Computed values

compound & case & functional & remark & result \\
\hline
a shorted capacitor of wurtzite Al0.67Sc0.33N (0001) between Ti-ended TiN(111) electrodes & 8 cation planes thick, ordered alloy with zigzag chains of the rarer cation, rock-salt TiN strained to fit the film, abrupt single-domain model, with 1 N removed and 1 O added for each outermost cation at its top interface, at the top electrode & PBEsol with a finer k-mesh on r²SCAN+rVV10 geometries & the same calculation in r2SCAN+rVV10 missed its lab check; the electrode is strained by up to 5.6%; a band edge is near the Fermi level in r2SCAN+rVV10, so carriers may spill into the film; includes any change in the interface's bonding & change in the electron barrier on polarization switching (pointing away from the electrode minus toward it) 0.89 eV \\
(-111) surface of monoclinic HfO2, hydroxylated with 2.3 terminal and 2.3 bridging OH per nm² & reaction O-H* + GaCl3 → O-GaCl2* + HCl (first ligand exchange), simulation cell of area 1.31 nm² & HSE06-D3(BJ)//r²SCAN+rVV10 & r2SCAN+rVV10 missed its lab check on barriers; a higher saddle may lie on the way & activation barrier (from the adsorbed state) 1.35 eV; transition-state energy (relative to the separated reactants) -1.47 eV; reverse barrier (from an intermediate) 0.86 eV; overall barrier (largest rise from any state to a later one, desorption included) 1.41 eV \\
P42/nmc-phase HfO2 whose cation sites are 6.25% Nd and whose O sites are 1.56% vacant, the vacancies compensating the dopant & polar-phase (001) in-plane lattice, ε∥ = 0%, this phase in its lowest-energy epitaxial orientation, single quasirandom Hf30Nd2O63 supercell & r²SCAN+rVV10 & not checked against measurements; the tetragonal cell is distorted, and is tetragonal only on average; 4f levels left out & theoretical band gap (counting any defect levels) 4.47 eV \\
bare molybdenum (110) substrate & band of the rock of CH3 bonded to Mo and Si (the 2nd highest in wavenumber of 3 such; 2 modes per cell) at the reacting site after the step SiMe3(NMe2) → SiMe3* + NMe2*, simulation cell of 1.1 nm² & r²SCAN+rVV10 & such values missed their lab check in r2SCAN+rVV10; the product may have lower forms & harmonic wavenumber of the band's lowest mode 745 cm-1; harmonic wavenumber of the band's highest mode 767 cm-1 \\
(0001) slab of GaN in the wurtzite structure between the MoO2 faces of shorted SrMoO3(001) electrodes & 8 cation planes thick, cubic perovskite SrMoO3 strained to fit the film, abrupt single-domain model, at the interface that the polarization points toward & r²SCAN+rVV10 & not checked against measurements & areal density of contacts from the film's N to the electrode's Mo 1.3 per nm²; shortest length of contacts from the film's N to the electrode's Mo 2.65 Å; mean length of contacts from the film's N to the electrode's Mo 2.65 Å \\
HfO2/SiO2 on Si0.75Ge0.25(001) strained to Si & O atom (bonded to 2 Si at 1.65 to 1.66 Å with an angle of 144°; 3.3 Å from the defect's centre; 2.8 Å into the amorphous SiO2 from the SiO2/HfO2 interface nearest the channel's lower face) at a Si dangling bond (backed by two Ge and one Si) with added S (charge -1; 0.2 Å into the Si0.75Ge0.25 from the Si0.75Ge0.25/SiO2 interface at the channel's lower face) in a stack & r²SCAN ΔSCF on HSE06 geometries & atoms' shifts narrowly missed their lab check; one small model of the interface; the alloy is an ordered stand-in & core-level O 1s binding-energy shift (relative to the mean line inside the amorphous SiO2 on the channel's upper face without the defect) -0.04 eV \\
a-HfO2/a-SiO2 interface with a nearby oxygen vacancy & 0.6 Å into the amorphous HfO2 from interface 2, total charge 0, reaction: the O vacancy + H2 → 2 H on its cations & RPBE + transition-state theory with a kT/h prefactor & one path at one site in one model; not checked against measurements & log10 of the zero-point-corrected forward rate per second (at 125 °C) 9.9; log10 of the zero-point-corrected forward rate per second (at 400 °C) 11.4; log10 of the zero-point-corrected reverse rate per second (at 125 °C) -9.0; log10 of the zero-point-corrected reverse rate per second (at 400 °C) 0.2 \\
penetration of atomic fluorine into the silicon-terminated (10-12) surface of TaSi2 & weakest-bound atom of a 4.9 atoms/nm² F adlayer (5 per supercell), from its preferred adsorption site to its preferred subsurface site in the top 2.15 Å, others still adsorbed & RPBE on rescaled rev-vdW-DF2 geometries & not checked against measurements & overall barrier (without zero-point energy) 3.91 eV \\